First-principles data

aluminum nitride, substitutional vanadium impurity at the Al site, charge -1, spin 3/2, about C1 symmetry, nucleus: Al with 4 N at 1.83 to 1.91 Å, 3.12 Å from the atom with the most spin; HSE (remark: the isotropic part lacks core polarization); principal ²⁷Al hyperfine coupling of smallest magnitude: 7.09 MHz; intermediate-magnitude principal value of the ²⁷Al hyperfine tensor: 7.67 MHz; largest-magnitude principal component of A(²⁷Al): 8.99 MHz